DFT results

## beta-Ga2O3, (C(O) + Zn(Ga)) complex, ground-state structure at each charge state q
DFT (r2SCAN) results
remark: the supercell may bias an open shell's anisotropy; not checked against measurements
algebraically smallest eigenvalue of Pij, the elastic dipole tensor, in the 0 charge state (positive if the crystal expands): 0.9 eV
intermediate principal elastic dipole component, charge 0 (sign convention: positive = expansive): 6.7 eV
maximum eigenvalue of the elastic dipole tensor Pij for q = 0 (positive = expansive): 14.3 eV

## monoclinic HfO2 (P21/c), N on O's site next to Sn on Hf's site, in its lowest form at each charge
DD-r²SCAN results
remark: not checked against measurements
lowest eigenvalue of the elastic dipole tensor in charge state +1, with the Fermi level at the VBM (positive for lattice expansion): -2.8 eV
second-largest principal value of the elastic dipole tensor Pij at q = +1 with the Fermi level at the valence band edge (positive sign for expansion): 0.2 eV
P1 in the +1 charge state for EF = Ev (elastic dipole principal values ordered P1 ≥ P2 ≥ P3, positive for dilatation of the crystal): 13.5 eV

## Si, (Bi(Si) + In(Si)) complex, ground-state structure at each charge state q
hybrid DFT (HSE06) results
algebraically smallest eigenvalue of Pij, the elastic dipole tensor, in the 0 charge state (positive if the crystal expands): 14.8 eV
intermediate principal elastic dipole component, charge 0 (sign convention: positive = expansive): 16.3 eV
maximum eigenvalue of the elastic dipole tensor Pij for q = 0 (positive = expansive): 16.3 eV

## 4H-SiC, (Ga(Si) + P(Si)) complex, ground-state structure at each charge state q
hybrid DFT (HSE06) results
remark: not checked against measurements
algebraically smallest eigenvalue of Pij, the elastic dipole tensor, in the 0 charge state (positive if the crystal expands): 1.8 eV
intermediate principal elastic dipole component, charge 0 (sign convention: positive = expansive): 2.4 eV
maximum eigenvalue of the elastic dipole tensor Pij for q = 0 (positive = expansive): 2.7 eV